r²SCAN on r²SCAN+rVV10 geometries predicts that a polar o-phase (Pca21) ZrO2 (011) film with 8 layers of metal ions and vacuum on both sides (polar axis along c, 1×2 cell, OH⁻ added to the positive face and H⁺ to the negative face, 1 of each per 76 Å² cell) (remark: not checked against measurements; includes the effect of the field from its faces' net charge; rough, as the bare film leaves this phase) has an energy of reaction of the pristine film with H2O, per charge pair formed on its faces (negative if exothermic) of 0.427 eV. one-shot HSE06 on r²SCAN+rVV10 orbitals and geometries predicts that a freestanding (110)-oriented tetragonal Hf0.5Zr0.5O2 (P42/nmc) thin film with a thickness of 2 cation layers (Miller indices referred to a 3.6 × 3.6 × 5.2 Å cell, alternating Hf and Zr planes, 2 H2O adsorbed per 26 Å² cell on each surface) (remark: the same calculation in r2SCAN+rVV10 missed its lab check; the bare film was held to its symmetry) has an energy of adsorption on the initially bare film, per H2O (negative when energetically favoured) of -2.497 eV. r²SCAN on r²SCAN+rVV10 geometries gives a freestanding (111)-oriented film of R3-phase HfO2 (5 cation layers thick) (indexed on a 5.1 × 5.1 × 5.1 Å cell, with 4 H2O taken up on each face per 44 Å² cell, faces named by its polarization as cut) (remark: the same calculation in r2SCAN+rVV10 missed its lab check; the film left that phase as it relaxed, and what it became depends on the search; rough, as the bare film leaves this phase) an energy of adsorption on the initially bare film, per H2O (negative when energetically favoured) of -1.144 eV.